DFT results

Pd2NiPtSi2 in #115, superlattice with a 1 + 1 repeat by WC -> density of states within about 0.4 eV of the Fermi level 0.207 states/eV per atom